Simulation summary

According to DFT-PBEsol, Ag7Cd in Cmmm (-2% biaxial strain in the (010) plane) has a largest Ag–ligand distance in the first coordination shell of 2.904 Å and a relative change in the (010) interplanar spacing of 2.654 %.
At the DFT-PBEsol level, Pt2AgCu5 in Cmmm (-0.75% biaxial strain in the (010) plane) shows a largest Ag–ligand distance in the first coordination shell of 2.746 Å and a relative change in the (010) interplanar spacing of 1.110 %.
According to DFT-PBE, Ag1 Au1 Li2 O4 Pd2 in Pmm2 (-1% biaxial strain in the (100) plane) has a largest Ag–ligand distance in the first coordination shell of 2.221 Å and a relative change in the (100) interplanar spacing of 0.661 %.
According to DFT-PBEsol, Ag1 Cu3 Ti4 in Amm2 (+2% biaxial strain in the (001) plane) has a largest Ag–ligand distance in the first coordination shell of 2.726 Å and a relative change in the (001) interplanar spacing of -2.180 %.
According to rev-vdW-DF2, Ag1 Br1 Cl1 In1 in Amm2 has a largest Ag–ligand distance in the first coordination shell of 2.860 Å.
At the DFT-PBEsol level, Ag2 Cu3 Ni1 Sn2 in Pm (+1% uniaxial strain along [001]) shows a largest Ag–ligand distance in the first coordination shell of 3.102 Å and a mean transverse normal strain of -0.419 %.
According to DFT-PBE, Ag1 Al1 Li2 N2 in Pmn21 (at 12 GPa) has a largest Ag–ligand distance in the first coordination shell of 2.906 Å and a dilatation ΔV/V of -9.288 %.
At the DFT-PBE level, AuAg3 in Cmmm (+1.5% uniaxial strain along [001]) shows a largest Ag–ligand distance in the first coordination shell of 2.951 Å and a mean transverse normal strain of -0.486 %.
At the DFT-PBE level, Ag5 Cu1 Sn2 in Pm (-2.4% uniaxial strain along [001]) shows a largest Ag–ligand distance in the first coordination shell of 3.103 Å and a mean transverse normal strain of 0.862 %.
According to DFT-PBEsol, Ag1 Cu1 In1 Sn1 in Pm (at 3 GPa) has a largest Ag–ligand distance in the first coordination shell of 3.307 Å and a dilatation ΔV/V of -3.735 %.
According to DFT-PBEsol, Ag1 Au7 in Pmmm (+1.5% uniaxial strain along [001]) has a largest Ag–ligand distance in the first coordination shell of 2.881 Å.
According to rev-vdW-DF2, Ag2HfMoF12 in Cmmm (-2% uniaxial strain along [010]) has a largest Ag–ligand distance in the first coordination shell of 2.459 Å and a mean transverse normal strain of 0.247 %.
According to DFT-PBE, Ag2 Pd1 Sn1 in Pm (+1.6% uniaxial strain along [100]) has a largest Ag–ligand distance in the first coordination shell of 3.229 Å and a mean transverse normal strain of -0.526 %.
According to DFT-PBE, Ag3 Au2 Pd1 Sn2 in Pm (-0.5% biaxial strain in the (010) plane) has a largest Ag–ligand distance in the first coordination shell of 3.059 Å and a relative change in the (010) interplanar spacing of 0.659 %.
According to DFT-r2SCAN, Ag3 In1 O2 in Cmme (at 4 GPa) has a largest Ag–ligand distance in the first coordination shell of 2.107 Å and a dilatation ΔV/V of -9.910 %.
According to DFT-PBE, Ag2 Ba1 Se4 Sn1 in I222 (+1.5% uniaxial strain along [001]) has a largest Ag–ligand distance in the first coordination shell of 2.565 Å and a mean transverse normal strain of -0.452 %.
At the DFT-PBE level, Ag1 Al2 Cu1 in Cm (+1.6% uniaxial strain along [001]) shows a largest Ag–ligand distance in the first coordination shell of 2.979 Å and a mean transverse normal strain of -0.659 %.
At the DFT-PBEsol level, Ag3 Au1 Cu2 Sn2 in Pm (+1.5% biaxial strain in the (010) plane) shows a largest Ag–ligand distance in the first coordination shell of 3.239 Å and a relative change in the (010) interplanar spacing of -1.758 %.
According to DFT-PBEsol, beta-Ag2Te (-4.5% biaxial strain in the (010) plane) has a largest Ag–ligand distance in the first coordination shell of 3.172 Å and a relative change in the (010) interplanar spacing of 5.957 %.
At the DFT-PBEsol level, AgNbO3 in Cmcm (+0.5% uniaxial strain along [001]) shows a largest Ag–ligand distance in the first coordination shell of 2.894 Å and a mean transverse normal strain of -0.122 %.
At the DFT-r2SCAN level, Ag3 Al8 Cu1 in C222 (-0.8% biaxial strain in the (001) plane) shows a largest Ag–ligand distance in the first coordination shell of 2.797 Å and a relative change in the (001) interplanar spacing of 0.704 %.
According to DFT-PBE, IrAgCdSn in P21 (-0.8% biaxial strain in the (100) plane) has a largest Ag–ligand distance in the first coordination shell of 3.374 Å and a relative change in the (100) interplanar spacing of 0.628 %.
According to DFT-PBE, Ag1 Co5 Cu2 in Pm (+1.6% biaxial strain in the (100) plane) has a largest Ag–ligand distance in the first coordination shell of 2.666 Å and a relative change in the (100) interplanar spacing of -1.448 %.
At the DFT-r2SCAN level, Ag2 Au1 Bi2 in Cmce (at 0.5 GPa) shows a largest Ag–ligand distance in the first coordination shell of 3.017 Å and a dilatation ΔV/V of -0.717 %.